[GGA-PBEsol] Hg2SSe (space group P3m1): bulk modulus = 55 GPa